Computed values

- 4H-SiC, In incorporated on the Si sublattice (In_Si), 4H polytype, charge 0, spin 1/2, on the hexagonal site of Si, about C1 symmetry, nucleus: C with 4 Si at 1.89 to 1.90 Å, 2.89 Å from the atom with the most spin: PBEsol on HSE06 geometries isotropic ¹³C hyperfine coupling a 6.33 MHz, axial ¹³C hyperfine coupling b (A∥ = a + 2b) 8.75 MHz, net spin on the atom (in its Voronoi cell) 0.080 electrons